Simulation summary

Compound; Symmetry; System; Theory; Remark; Result
ScSbSe2Te; -; sheet, +1% biaxial strain in its plane; GGA-PBEsol; -; "strain energy 1.520 meV atom⁻¹; mean in-plane stress (σxx + σyy)/2 (negative in compression) 0.861 N/m"
WMoS4 (tungsten molybdenum sulfide); -; sheet, isotropic in-plane strain of -1.5%; CHGNet 0.3.0+D3(BJ) (machine-learned potential); -; "strain energy 5.724 meV atom⁻¹; mean in-plane stress (σxx + σyy)/2 (negative in compression) -2.274 N/m"
2H delafossite copper aluminum oxide; -; -3.6% biaxial strain in (0001), no Poisson relaxation; PET-OMat-S (machine-learned potential); -; "strain energy 33.02 meV atom⁻¹; average in-plane stress (tensile positive) -15.39 GPa"
orthorhombic intermetallic Fe4Co3Ni; Pmm2; (010)-plane biaxial strain: +2%; EAM (force field); -; "strain energy 7.920 meV atom⁻¹; average in-plane stress (tensile positive) 5.288 GPa"
AsTe; Fm-3m; +2.4% uniaxial strain along [111]; CHGNet 0.3.0 (machine-learned potential); -; "strain energy 1.037 meV atom⁻¹; applied uniaxial stress (σ > 0 for tension) 0.566 GPa"
orthorhombic InGa2AlSb4 (indium gallium aluminum antimonide); Pmm2; -0.5% [100] uniaxial strain; GGA-PBEsol; -; "strain energy 0.168 meV atom⁻¹; applied uniaxial stress (σ > 0 for tension) -0.363 GPa"
rhombohedral Co4GeSi3; R3; -1% [11-20] uniaxial strain; DFT-LDA; -; "strain energy 1.047 meV atom⁻¹; applied uniaxial stress (σ > 0 for tension) -3.163 GPa"
orthorhombic PZT 50/50; Amm2; -1% [100] uniaxial strain; SevenNet-l3i5 (machine-learned potential); doubtful: it relaxed to a cell whose proportions differ from the given one's by over 8%; "strain energy 0.422 meV atom⁻¹; applied uniaxial stress (σ > 0 for tension) -0.891 GPa"
hexagonal silica; P6222; +2% biaxial strain in (10-10), no Poisson relaxation; r²SCAN; -; "strain energy 10.46 meV atom⁻¹; average in-plane stress (tensile positive) 6.384 GPa"
VHfCN; R3m; -0.5% biaxial strain in the (0001) plane; SevenNet-l3i5 (machine-learned potential); -; "strain energy 0.933 meV atom⁻¹; average in-plane stress (tensile positive) -2.880 GPa"
tetragonal intermetallic Ni2Al5; I4/mmm; +2.4% [110] uniaxial strain; GGA-PBE; doubtful; strain energy 3.346 meV atom⁻¹
monoclinic Mo4STe7; Cm; (001)-plane biaxial strain: -1%; rev-vdW-DF2; -; "strain energy 1.658 meV atom⁻¹; average in-plane stress (tensile positive) -1.014 GPa"